Calculated properties

aqueous Si–Si hydrolysis of the silicon model cluster Si(SiH₃)₃–SiH₃, 3 additional explicit water molecules, pure water, direct pathway without an adduct / LC-ωPBE-D3(BJ)/SMD//B3LYP-D4 (remark: this method missed its lab check) / free energy of the pre-reaction complex with respect to the isolated reactants at 25 °C 21.3 kJ mol⁻¹ / ΔG‡ relative to separated reactants at 25 °C (TS1: Si–O forming, Si–Si breaking, H transfer) 167.7 kJ mol⁻¹ / relative free energy of the post-cleavage intermediate carrying a new group on its center (25 °C, sum of isolated reactants set to zero) 153.9 kJ mol⁻¹ / relative Gibbs energy of the post-reaction complex (25 °C, separated reactants as zero) -7.8 kJ mol⁻¹
the gas-phase dissociative electron attachment e⁻ + AlH2(CF3) → AlH(CF3) + H⁻ / B2GP-PLYP-D3(BJ)//ωB97X-D3(BJ) (remark: not checked against measurements) / thermodynamic threshold (T = 0 K) 3.00 eV
Ca-doped tetragonal (P42/nmc) ZrO₂ with Ca on 6.25% of cation sites and compensating vacancies on 3.12% of O sites, coherent with the (111) plane of the polar phase at +2% biaxial strain, in its own most stable orientation, one SQS supercell (Zr₃₀Ca₂O₆₂) / r2SCAN+rVV10 (remark: the tetragonal cell is distorted, and is tetragonal only on average) / volume per cation site 34.37 Å^3 / average in-plane stress (positive = tensile, negative = compressive) 3.4 GPa
silicon-doped InAs (F-43m) with a dopant concentration of 5.6×10²⁰ atoms/cm³ (3.12% of the indium replaced), periodic doping, neutral charge state, lattice vectors held at pristine r2SCAN+rVV10 values, SOC off / TASK on r2SCAN geometries (remark: the same calculation in HSE06 missed its lab check) / calculated band-gap change ΔE_g for jellium electron doping of the pure host to the same carrier concentration -0.019 eV
an isolated pair of neutral S and Pb atoms, lowest electronic state found, relative to the separate atoms / scalar-relativistic MP2 (remark: not checked against measurements; lacks spin-orbit coupling, which matters here) / pair interaction energy at an interatomic distance of 1.6 Å 8.527 eV / pair interaction energy at an interatomic distance of 1.8 Å 0.003 eV / pair interaction energy at an interatomic distance of 2 Å -3.562 eV / pair interaction energy at an interatomic distance of 2.2 Å -4.683 eV
O vacancy filled by one H in amorphous In-Ga-Zn oxide, In:Ga:Zn atomic ratio 1:1:4, q = -1, H bound to 3 Zn at 1.75/1.76/2.00 Å, closest H···O contact 2.79 Å / r2SCAN (remark: a learned potential made the glass; this method's wavenumbers just missed their lab check) / highest harmonic wavenumber of H 1246 cm⁻¹ / Bader atomic charge of H -0.48 e
gaseous SOF3, name: trifluorooxosulfur / PBE0-D3(BJ)//ωB97X-D3(BJ) (remark: not checked against measurements) / vertical ionization potential 11.72 eV / IP_ad 8.79 eV / EA_vert 2.53 eV / vertical photodetachment energy of the anion 5.14 eV
reaction MoCp(CO)2(NO)* + O* → Mo(CO)2(NO)* + cyclo[CH(O)CHCHCHCH]* on Mo(321) / harmonic transition-state theory on r2SCAN+rVV10//rev-vdW-DF2 (remark: the same calculation in rev-vdW-DF2 missed its lab check on barriers; only an estimate, as no saddle converged) / log10 k_fwd (s⁻¹ per site, unit coverages) at 200 °C -54.6 / log10 k_fwd (s⁻¹ per site, unit coverages) at 300 °C -42.3 / log10 k_fwd (s⁻¹ per site, unit coverages) at 400 °C -33.7 / log10 of the backward rate constant in site⁻¹ s⁻¹ at 300 °C and unit coverages -33.0
WF₆ adsorbed on hydroxylated m-HfO₂(1̄11), 2.3 terminal + 2.3 bridging OH nm⁻², undissociated, 0.76 molecules/nm² / r2SCAN+rVV10 (remark: not checked against measurements) / energy of adsorption, negative when adsorption is favorable -2.74 eV
Ge4Se3S in P-1, Cl on S's site, an ordered alloy, with the pure elements as reservoirs / HSE06 (remark: not checked against measurements) / formation energy (E_F = E_g/2) 0.15 eV / preferred defect charge q with the electron chemical potential at mid-gap 1 e / formation energy at the VBM for charge state +1 -0.59 eV
5-layer stack of WSe2 in AbA CaC AcA BaB AbA stacking, site order: bottom to top, uppercase = anion / LDA (remark: not checked against measurements) / a (constrained to the monolayer lattice constant a_ML) 3.252 Å / Δφ (electrostatic potential in vacuum, above minus below) 131.5 mV / 2D polarization P_z (+z upward, normal to the layers) 1.164 pC/m
cleavage of chlorine from surface-bound CH₃Cl, with CH₃ and Cl both staying adsorbed, on tetragonal MoSi₂(112) terminated by silicon / harmonic transition-state theory on optB88-vdW//rev-vdW-DF2 (remark: the same calculation in rev-vdW-DF2 missed its lab check on barriers) / base-10 logarithm of the forward reaction rate constant in s⁻¹ at 200 °C 5.9 / base-10 logarithm of the forward reaction rate constant in s⁻¹ at 300 °C 6.9 / base-10 logarithm of the forward reaction rate constant in s⁻¹ at 400 °C 7.7 / log10 of the backward rate constant in site⁻¹ s⁻¹ at 300 °C and unit coverages -13.2 / log10 of the reactive sticking coefficient at 300 °C -4.3
fluorite-type CoSi2 in Fm-3m, W on Co's site next to a vacancy of Co, in the lowest form on its migration path / r2SCAN (remark: not checked against measurements) / defect relaxation volume 6.7 Å^3
reaction Rh(Me-amd)(CO)2* + O* → Rh(CH3NC(CH3)NCH2)(CO)2* + OH* on Rh(111), Me-amd: N,N'-dimethylacetamidinate / r2SCAN+rVV10//rev-vdW-DF2 (remark: the same calculation in rev-vdW-DF2 missed its lab check; the slab's lower magnetic state isn't used) / activation energy relative to the separately adsorbed reactants 1.44 eV
monoclinic (P21/c) Hf0.5Zr0.5O2 with Y on 12.5% of the cation sites and compensating vacancies on 3.12% of the O sites, clamped to the polar phase's (001) plane at +2% biaxial strain, in its own lowest orientation, one quasi-random Hf14Zr14Y4O62 cell / LDA (remark: not checked against measurements) / average low-frequency dielectric constant at constant strain 18.0 / static out-of-plane κ at fixed strain, long and twofold axes in the film plane 20.1 / average high-frequency dielectric constant ε_∞ 4.96 / lowest principal clamped static permittivity ε^S 15.7 / intermediate principal value of the clamped static dielectric tensor 18.2 / highest principal static relative permittivity at constant strain 20.1
gaseous Co(CO)(NO)(PH3), name: carbonyl(nitrosyl)(phosphine)cobalt / ωB97X-D3(BJ) / Co–C separation 1.813 Å / Co–N separation 1.711 Å / Co–P separation 2.240 Å / C–Co–N angle 124 ° / C–Co–P angle 108 ° / N–Co–P angle 120 °
α-Al2O3 in R-3c, interstitial O next to interstitial O, charge -1, spin 1/2, about C1 symmetry, nucleus: O with 1 O at 1.40 Å and 3 Al at 1.81 to 2.24 Å, part of the defect, 2.28 Å from the atom with the most spin / HSE06 (remark: this charge is never the stable one) / principal component of A(¹⁷O) with the smallest absolute value 12.2 MHz / principal component of A(¹⁷O) with the second-largest magnitude 14.6 MHz / principal component of A(¹⁷O) with the largest absolute value 16.4 MHz / core spin-polarisation contribution to A_iso(¹⁷O) 1.23 MHz
amorphous Ta₂O₅ surface with an OH density of 4.7 nm⁻², reaction O-H* + Ru(acac)2(CO)2 → O-Ru(acac)(CO)2* + Hacac (Ru(acac)2(CO)2 = bis(acetylacetonato)dicarbonylruthenium), A = 1.27 nm² per cell / optB88-vdW//r2SCAN+rVV10 (remark: r2SCAN+rVV10 missed its lab check on barriers; crowded by its periodic images; one patch of a glass that a learned potential made; the saddle may be that of another motion; the slab has a lower form) / E_TS − E_IS, with the adsorbed state as initial state (IS) 1.42 eV / transition-state energy referenced to the reactants at infinite separation -0.49 eV
Ta(NH₂)Br₄* → Ta(NH)Br₄* + H* on the N-terminated ε-TaN(101̄1) surface / harmonic transition-state theory on rev-vdW-DF2 (remark: this method missed its lab check on barriers; only an estimate, as no saddle converged; a reactant or product has no intact minimum) / log10 of the backward rate constant in site⁻¹ s⁻¹ at 300 °C and unit coverages -4.6
gas-phase dissociation GaMe(AsH3) → GaMe + AsH3 / PBE0-D3(BJ)//ωB97X-D3(BJ) (remark: not checked against measurements) / D_0 0.13 eV
free pair of neutral helium and ruthenium atoms, lowest electronic state found, interaction energy divided by the bare nuclear Coulomb repulsion / scalar-relativistic r2SCAN (remark: not checked against measurements) / screening function χ at an internuclear separation of 0.7 Å 0.0374 / screening function χ at an internuclear separation of 0.8 Å 0.0259 / screening function χ at an internuclear separation of 0.9 Å 0.0179 / screening function χ at an internuclear separation of 1 Å 0.0122 / screening function χ at an internuclear separation of 1.1 Å 0.00822 / screening function χ at an internuclear separation of 1.2 Å 0.00551
bare RuAl(110), Cl atom (bonded to Si, and to Ru of the surface; one of 2 alike) of intact adsorbed SiMe2Cl2, coverage 1.00 per nm² / PBEsol ΔSCF on r2SCAN+rVV10 geometries (remark: its lab check passed, but had no case like this; at best metastable, as a reacted form is lower) / Cl 2p3/2 BE (vs. E_F, one-point calibration to experiment) 200.37 eV
bare ruthenium(0001), reaction HfCp(OMe)3 → C8H13HfO3* + H* (by C-H scission; HfCp(OMe)3 = (cyclopentadienyl)trimethoxohafnium), A = 1.01 nm² per cell / RPBE//r2SCAN+rVV10 (remark: r2SCAN+rVV10 missed its lab check on barriers; crowded by its periodic images) / E_TS − E_IS, with the adsorbed state as initial state (IS) 0.92 eV / transition-state energy referenced to the reactants at infinite separation 1.29 eV
natively oxidized Cu (modeled by Cu₂O(100), 5.6 μ-OH/nm²) vs amorphous SiO₂ (4.1 OH/nm²), initial uptake of Hf(NO3)4 with no inhibitor, at 10 Pa precursor / transition-state theory on r2SCAN+rVV10 (no better than guessing on published processes) (remark: this method missed its lab check on sticking probabilities; first steps on ideal surfaces, not a film's selectivity; one patch of a glass that a learned potential made; the limits are for a further step that takes 1 s or no time; the slab has a lower form; this approach missed its lab check on selectivity) / lower limit of log10 of the uptake rate on oxidised Cu over that on SiO₂ at 150 °C 0.0 / upper limit of log10 of the uptake rate on oxidized Cu over that on SiO₂ at 150 °C 1.8